First-principles data

SrCa2ZnSe4 (space group Cmcm) by HSE06 → calculated bandgap energy 2.71 eV
Sc3Co2Ge3 (space group Cmcm) by r2SCAN → free-carrier plasma frequency 1.87 eV, rms band velocity at the Fermi level 2.49 ×10⁵ m/s, ρ0λ product 36.4 ×10⁻¹⁶ Ω m², plasma frequency along the direction where it is lowest 1.03 eV, largest principal plasma frequency 2.84 eV, product of resistivity and electron mean free path along the most favourable axis 16.5 ×10⁻¹⁶ Ω m²